First-principles data

tetragonal ordered Zr0.2Ti0.8Mn (space group P4/mmm, no. 123) | DFT (r2SCAN) | Ti–Mn nearest-neighbor distance: 2.60 Å | Zr–Mn nearest-neighbor distance: 2.95 Å
triclinic C16H16BClFeO3 (space group P-1, no. 2) | r²SCAN+rVV10 | H–C nearest-neighbor distance: 1.08 Å | C–O nearest-neighbor distance: 1.15 Å | B–O nearest-neighbor distance: 1.36 Å | dNN(C–C): 1.39 Å | Fe–C nearest-neighbor distance: 1.73 Å | B–Cl nearest-neighbor distance: 1.82 Å